First-principles data

Compound	Space group	Theory	Result
LaPt4Zn	P-6m2, #187	DFT (r2SCAN)	partial DOS of La 5d states at EF per eV and La atom 0.43; partial DOS of La 4f states at EF per eV and La atom 0.069; partial DOS of Pt 5d states at EF per eV and Pt atom 0.57; partial DOS of Zn 3d states at EF per eV and Zn atom 0.011
Ba5Al2Si7	C2/m	DFT (r2SCAN)	partial DOS of Ba 5d states at EF per eV and Ba atom 0.48; partial DOS of Al 3p states at EF per eV and Al atom 0.23; partial DOS of Si 3p states at EF per eV and Si atom 0.21
As4MnNi3Sr2	P-4m2, #115	DFT (r2SCAN)	partial DOS of Sr 4d states at EF per eV and Sr atom 0.15; partial DOS of Mn 3d states at EF per eV and Mn atom 0.25; partial DOS of Ni 3d states at EF per eV and Ni atom 0.53; partial DOS of As 4s states at EF per eV and As atom 0.026; partial DOS of As 4p states at EF per eV and As atom 0.25
B12ScSr	P4/mmm, #123	DFT (r2SCAN)	partial DOS of Sr 4d states at EF per eV and Sr atom 0.056; partial DOS of Sc 3d states at EF per eV and Sc atom 0.85; partial DOS of B 2p states at EF per eV and B atom 0.034
ScZn11	I41/amd, #141	DFT (r2SCAN)	partial DOS of Sc 3d states at EF per eV and Sc atom 0.86; partial DOS of Zn 3d states at EF per eV and Zn atom 0.005
Ge2Rh2U	P4/nmm, #129	DFT (r2SCAN)	partial DOS of U 6d states at EF per eV and U atom 0.58; partial DOS of U 5f states at EF per eV and U atom 1.28; partial DOS of Rh 4d states at EF per eV and Rh atom 0.39; partial DOS of Ge 4s states at EF per eV and Ge atom 0.035; partial DOS of Ge 4p states at EF per eV and Ge atom 0.27
ordered Ta0.5Nb0.5Ge2	C2/m, #12	DFT (r2SCAN)	partial DOS of Ta 5d states at EF per eV and Ta atom 0.51; partial DOS of Nb 4d states at EF per eV and Nb atom 0.55; partial DOS of Ge 4s states at EF per eV and Ge atom 0.019; partial DOS of Ge 4p states at EF per eV and Ge atom 0.12
Pu	P21/m	DFT (r2SCAN)	partial DOS of Pu 6d states at EF per eV and Pu atom 0.43; partial DOS of Pu 5f states at EF per eV and Pu atom 1.36